First-principles data

At the ωB97X-D3(BJ) level, gaseous Si(OMe)3⁻ (singlet, anion of: trimethoxosilicon) shows a Hirshfeld charge on the Si atom of 0.01 e, a least positive Hirshfeld charge on one methoxo ligand of -0.34 e and a most positive Hirshfeld charge on one methoxo ligand of -0.33 e.